Computed values

formula  space group  case  method  remark  result
ordered GeS0.5Se0.5  #11  -  GLLB-SC  -  hole mass (harmonic mean over directions) 0.528 m_e
LuTaO4  #115  4.5 GPa  DFT-PBE  -  electron effective mass 0.65 m_e
TiWCu2  #123  -  WC  -  density of states within about 0.2 eV of the Fermi level 1.032 states/eV per atom; mean Fermi velocity 3.350 10⁵ m/s
TiCoGe  #189  -0.8% equibiaxial strain in (0001)  MACE-MPA-0 (machine-learned potential)  -  volume 14 Å³/atom
ordered GaP0.75As0.25  #38  -  DFT-PBE  -  volume 22 Å³/atom
Li7SbO6  #146  -  RPBE  doubtful  hole mass (harmonic mean over directions) 5.545 m_e
Fe2Co3Ni3  #115  -1.6% equibiaxial strain in (001)  DFT-PBE  -  density of states within about 0.2 eV of the Fermi level 0.791 states/eV per atom; spin polarisation near the Fermi level -61.24 %; largest spin moment on one atom 2.734 μB; energy relative to the unstrained cell 4.557 meV/atom; mean in-plane stress, positive in tension -4.118 GPa
HfTaAlC  P-3m1  -1.2% uniaxial strain along [0001]  PET-MAD-S 1.6 (machine-learned potential)  -  energy relative to the unstrained cell 1.974 meV/atom; uniaxial stress, positive in tension -3.385 GPa
PbSiCl6  #5  -1.2% strain applied along the [100] axis  PBE+D3(BJ)  -  hole mass (harmonic mean over directions) 2.391 m_e; energy relative to the unstrained cell 0.253 meV/atom; uniaxial stress, positive in tension -0.188 GPa
ordered W0.5Mo0.5STe  #156  -1.5% equibiaxial strain in (0001)  PBE+D3(BJ)  -  strain normal to the (0001) plane 0.588 %
Ga2AlAs3  I-4m2  -  PET-OMAD-S+D3(BJ) (machine-learned potential)  -  shear modulus (Hill average) 37.02 GPa; Young's modulus (Hill average) 94.43 GPa; Poisson's ratio (Hill average) 0.276; Vickers hardness (empirical estimate) 5.590 GPa; longitudinal speed of sound in a polycrystal 4.938 km/s; transverse speed of sound in a polycrystal 2.749 km/s
PbFe2SnO6  #146  -2.4% strain applied along the [0001] axis  DFT-PBEsol  -  volume 12 Å³/atom